Calculations on TaN (tantalum(III) nitride) (P-62m) with r2SCAN+rVV10 on rescaled r2SCAN geometries yield a formation energy from the elements of -1.40 eV per atom. In the lab, TaN (hexagonal) shows a formation enthalpy of -251 kJ/mol (298 K).
Calculations on an N atom (bonded to C) of intact adsorbed CN on clean Cu(111) (coverage 1.14 per nm²) with RPBE ΔSCF on r2SCAN+rVV10 geometries (remark: not checked against measurements) yield a N 1s BE shift from N with 3 bonded H neighbors in NH3 vapor (WF of the adsorbate-free surface added) of -4.47 eV.
With rev-vdW-DF2, we obtain for CH3C(CH3)C(CH3)CH3 adsorbed on Ru(0001) (remark: this method missed its lab check) an adsorption energy (negative values indicate binding) of -1.19 eV and an E_f (vs. CH4(g), H2(g)) of 3.29 eV.
Calculations on an O atom (neighbours Ga at 1.79 Å (which has 4 O), Zn at 1.93 Å (4 O), Zn at 1.99 Å (4 O); 2.6 Å from the defect) at interstitial H (charge -1; as H on metal; nearest metals Ga at 1.6 Å, Ga at 2.0 Å, In at 2.6 Å, Zn at 3.5 Å and Zn at 3.5 Å) in amorphous InGaZnO4 (cooled at 270 K/ps) with LAK on r2SCAN geometries (remark: such values missed their lab check; a learned potential made the glass; usually not the lowest form at this charge) yield an electric quadrupole coupling constant C_Q of the O-17 nucleus of 4.61 MHz and an asymmetry η_Q of the quadrupole coupling tensor of 0.67.
With HSE06 on r2SCAN geometries, we obtain for a Ga atom (bonded to 4 O; 3.79 Å from the defect) at an O vacancy (charge +2; the missing O was bonded to 3 Ga; nearest metals Ga at 2.2 Å, Ga at 2.3 Å, Ga at 2.7 Å, Ga at 3.3 Å and Ga at 3.8 Å) in amorphous Ga2O3 (remark: such values missed their lab check; a learned potential made the glass) a ⁷¹Ga quadrupolar coupling constant C_Q of 31.4 MHz.
Calculations on wurtzite Al0.83Sc0.17N with La on 8.33% of the cation sites (stress-free, one quasi-random Al36Sc8La4N48 cell) with HSE06 (remark: the same calculation in r2SCAN+rVV10 missed its lab check) yield an electromechanical coupling factor kt² of 12.7 %.
With r2SCAN+rVV10, we obtain for one potassium atom on free-standing monolayer 1H-WS2 with a vacancy of one tungsten and all its six sulfur neighbours (remark: not checked against measurements; the empty opening is metastable; leaving the opening costs more) a through-sheet diffusion barrier from where the atom lands of 1.41 eV.
Calculations on the reaction Mo(N(CH3)2)2* → Mo(CH3NCH2)(N(CH3)2)* + H* on Mo/N-terminated β-Mo2N(001) with RPBE//rev-vdW-DF2 (remark: this method puts whole depositions too far uphill) yield a Δ_rE for separately adsorbed species of -0.21 eV.
Calculations on the gas-phase dissociation InMe2(NHMe)⁺ → InMe2 + NHMe⁺ (rearranged) with ωB97M-V//ωB97X-D3(BJ) (remark: not checked against measurements) yield a reaction energy for dissociation at 0 K of 1.52 eV.
Calculations on interstitial hydrogen in amorphous gallium zinc oxide (Ga:Zn = 5:1) with HSE06 (remark: a learned potential made the glass; not checked against measurements; the RPA puts such levels lower in energy) yield a standard deviation σ of the site-resolved (+1/-1) charge-state transition levels (hydride centers only at charge -1) of 0.20 eV.
With ωB97M-V/SMD//B3LYP-D4, we obtain for the first transition state in the aqueous cleavage of the Si-O bond of Si(OH)3-OSiH3 (a cluster model of SiO2) by acid hydrolysis with H3O⁺ (1 further explicit water, etchant at 1 mol/L, associative path; at this point: Si-O forms and H transfer) a Wiberg bond order between the central Si and the leaving O of 0.52, an IAO atomic charge at the Si centre of 1.90 e, a leaving-oxygen IAO charge of -0.91 e and a Si-O Wiberg bond order (forming bond) of 0.28.
Calculations on a Zn atom (bonded to 5 O; to 4 O without the defect; 3.60 Å from the defect) at an O vacancy holding one H (charge -1; as H on metal; the missing O was bonded to 3 In and 1 Zn; nearest metals In at 2.0 Å, In at 2.1 Å, Zn at 2.3 Å, In at 2.5 Å and Zn at 3.3 Å) in amorphous oxide with a metal composition of In:Ga:Zn = 2:1:1 with r2SCAN (remark: such values missed their lab check; a learned potential made the glass; it may ionize in a larger cell; metals trap two of the electrons, and in HSE06 such forms are almost never as stable as charge +1; includes a lasting rearrangement of the glass) yield a ⁶⁷Zn quadrupolar coupling constant C_Q of 20.7 MHz and an asymmetry η_Q of the quadrupole coupling tensor of 0.64.